## cubic diamond (carbon), diffusion of the Sb_C-V_C complex, path: the lowest for long-range travel, charge -1
HSE results
remark: depends on the cell's size
activation energy for migration: 10.52 eV

## In-Zn-O in the amorphous phase (In:Zn at. ratio 5:1), O atom (bonded to 3 In; 3.42 Å from the defect) at interstitial H (charge +1; as a hydroxyl; nearest metals In at 2.6 Å, In at 2.7 Å, In at 2.8 Å, In at 2.9 Å and In at 3.1 Å)
LAK on r²SCAN geometries results
remark: such values missed their lab check; a learned potential made the glass
¹⁷O quadrupolar coupling constant C_Q: 5.60 MHz